Calculated properties

HSE06 hybrid DFT run on Sr3BiV3O12 (space group C2/m, no. 12) finished: theoretical Eg^dir = 4.46 eV, theoretical Eg (with SOC) = 3.91 eV, theoretical min. direct gap (incl. SOC) = 3.99 eV
HSE06 hybrid DFT run on Rb2UPu2Se6 (space group C2/m, no. 12) finished: theoretical Eg^dir = 1.85 eV
HSE06 hybrid DFT run on Ca2TiReO6 (space group P21/m, no. 11) finished: theoretical Eg^dir = 2.42 eV
r2SCAN meta-GGA run on Ba2BiInO6 (space group Pn-3, no. 201) finished: theoretical Eg^dir = 0.46 eV, theoretical Eg (with SOC) = 0.47 eV
HSE06 hybrid DFT run on ZnP2O6 (space group Cc, no. 9) finished: theoretical Eg^dir = 6.95 eV, theoretical Eg (with SOC) = 6.95 eV
HSE06 hybrid DFT run on BaCa6O(PO4)4 (space group R-3m, no. 166) finished: theoretical Eg^dir = 6.06 eV, theoretical Eg (with SOC) = 6.05 eV
HSE06 hybrid DFT run on TlClO3 (space group R3m, no. 160) finished: theoretical Eg^dir = 5.66 eV, theoretical Eg (with SOC) = 5.41 eV, theoretical min. direct gap (incl. SOC) = 5.41 eV
HSE06 hybrid DFT run on NaLiPo (space group P4/nmm, no. 129) finished: theoretical Eg^dir = 1.95 eV, theoretical Eg (with SOC) = 1.15 eV, theoretical min. direct gap (incl. SOC) = 1.15 eV